Computed values

ordered NiPt₃Ge₀.₅Si₁.₅ (space group Pm, #6) | PBEsol | D(E) averaged from about 0.4 eV below to about 0.4 eV above E_F 0.283 states/eV per atom
La4Sb3 (space group I-43d), Bi substituting for Sb, 1 in 12 | r2SCAN | D(E) averaged from about 0.4 eV below to about 0.4 eV above E_F 0.926 states/eV per atom
PtNi₃Al₄ (space group R3, #146), Ga-for-Al substitution (next to 6 Al, 6 Ni and 1 Pt), with 12.5% gallium | PBE (remark: doubtful) | D(E) averaged from about 0.4 eV below to about 0.4 eV above E_F 0.279 states/eV per atom
ordered Ge₀.₅Si₄.₅C (space group P1, #1) | rev-vdW-DF2 | D(E) averaged from about 0.4 eV below to about 0.4 eV above E_F 0.115 states/eV per atom
MgLiNiIn (space group I4̄m2, #119) | revTPSS | D(E) averaged from about 0.4 eV below to about 0.4 eV above E_F 0.413 states/eV per atom
Li2LaAl (space group Fm-3m), neutral Li vacancy, 32-atom cell | r2SCAN | D(E) averaged from about 0.4 eV below to about 0.4 eV above E_F 0.433 states/eV per atom
Ti₂AgAl₅ (space group P2, #3) | revPBE | D(E) averaged from about 0.4 eV below to about 0.4 eV above E_F 0.666 states/eV per atom
Ti₃AlC₂ (space group P6₃/mmc, #194), B-for-C substitution, with 25% boron | PBE | D(E) averaged from about 0.4 eV below to about 0.4 eV above E_F 0.459 states/eV per atom
Si₄CGe₃ (space group Cm, #8), neutral missing Si atom (site 1 of 4), 32-site supercell | GFN1-xTB (tight binding) | D(E) averaged from about 0.4 eV below to about 0.4 eV above E_F 0.237 states/eV per atom
ordered Ge₀.₁₂₅Si₀.₈₇₅ (space group R3, #146), neutral Ge-on-Si antisite (site 2 of 3), 32-site supercell | GFN1-xTB (tight binding) | D(E) averaged from about 0.4 eV below to about 0.4 eV above E_F 0.228 states/eV per atom
Ti₃Ta₂NbC₆ (space group P2/m, #10) | AM05 | D(E) averaged from about 0.4 eV below to about 0.4 eV above E_F 0.296 states/eV per atom
RhPt₂ (space group P3̄m1, #164), neutral missing Rh atom, 27-atom supercell under +1.5% (0001) biaxial strain ({111} of the parent cubic lattice) | WC | D(E) averaged from about 0.4 eV below to about 0.4 eV above E_F 1.646 states/eV per atom
Ti₂AgIn (space group P4mm, #99), neutral Ag-on-In antisite, 32-site supercell | LDA | D(E) averaged from about 0.4 eV below to about 0.4 eV above E_F 0.871 states/eV per atom
η-Hf₃N₂ (space group R3̄m, #166), W-for-Hf substitution (3-fold site), 1/21 substitution | optB88-vdW | D(E) averaged from about 0.4 eV below to about 0.4 eV above E_F 0.341 states/eV per atom
Hf₄NbN₅ (space group R3̄m, #166), Ta-for-Hf substitution (site 1 of 2), with 25% tantalum | AM05 | D(E) averaged from about 0.4 eV below to about 0.4 eV above E_F 0.313 states/eV per atom
TaWAl10 (space group P312), neutral Ta-on-Al antisite (site 2 of 5), 36-atom cell | MS2 | D(E) averaged from about 0.4 eV below to about 0.4 eV above E_F 0.240 states/eV per atom
Hf₂ZrNbN₄ (space group Cmmm, #65), neutral missing N atom (next to 4 Hf, 1 Nb and 1 Zr), 32-site supercell | PBEsol | D(E) averaged from about 0.4 eV below to about 0.4 eV above E_F 0.345 states/eV per atom
MgRuSn4 (space group I4/mcm), neutral Ru-on-Mg antisite, 24-atom cell | r2SCAN | D(E) averaged from about 0.4 eV below to about 0.4 eV above E_F 0.292 states/eV per atom
Ni₂AlBi (space group Pmn2₁, #31) | optB88-vdW | D(E) averaged from about 0.4 eV below to about 0.4 eV above E_F 0.594 states/eV per atom
Zr₃Cu₂Zn (space group Fd3̄m, #227), neutral Zn-on-Zr antisite, 24-site supercell | PBEsol | D(E) averaged from about 0.4 eV below to about 0.4 eV above E_F 0.972 states/eV per atom
In (space group Cmcm, #63) | r2SCAN | D(E) averaged from about 0.4 eV below to about 0.4 eV above E_F 0.450 states/eV per atom
Au₂In₃Sn (space group R3̄m, #166) | PBEsol | D(E) averaged from about 0.4 eV below to about 0.4 eV above E_F 0.330 states/eV per atom
rock-salt YBi (space group Fm-3m), neutral Y vacancy, 32-atom cell | PBE | D(E) averaged from about 0.4 eV below to about 0.4 eV above E_F 0.294 states/eV per atom
TiTa₂NbC₄ (space group R3m, #160), Hf-for-Ti substitution, 1/4 substitution | PBE | D(E) averaged from about 0.4 eV below to about 0.4 eV above E_F 0.324 states/eV per atom
Zr2AlC MAX phase (space group P63/mmc), neutral Al vacancy, 32-atom cell | PBEsol | D(E) averaged from about 0.4 eV below to about 0.4 eV above E_F 0.468 states/eV per atom
Sr₂TiMoO₆ (space group I4/m, #87), Fe-for-Ti substitution, 1/4 substitution | PBE | D(E) averaged from about 0.4 eV below to about 0.4 eV above E_F 0.290 states/eV per atom | degree of spin polarisation around E_F -20.54 % | largest local magnetic moment (spin contribution) 3.589 μ_B
TaVN₂ (space group P6̄, #174) | r2SCAN+rVV10 (remark: doubtful) | D(E) averaged from about 0.4 eV below to about 0.4 eV above E_F 0.226 states/eV per atom
SnGe2 (space group P-3m1) | PBE+D3(BJ) (remark: doubtful) | D(E) averaged from about 0.4 eV below to about 0.4 eV above E_F 0.083 states/eV per atom
Hf2AuAl3 (space group R-3m) | LDA | D(E) averaged from about 0.4 eV below to about 0.4 eV above E_F 0.632 states/eV per atom
SbNbS4 (space group P-6m2), W substituting for Nb, 1 in 4 | PBE+D3(BJ) (remark: doubtful) | D(E) averaged from about 0.4 eV below to about 0.4 eV above E_F 0.484 states/eV per atom
InGaNAs (space group R3m, #160) | r2SCAN (remark: doubtful) | D(E) averaged from about 0.4 eV below to about 0.4 eV above E_F 0.066 states/eV per atom
Co3Ni2Si10 (space group C2/m) | PBE | D(E) averaged from about 0.4 eV below to about 0.4 eV above E_F 0.225 states/eV per atom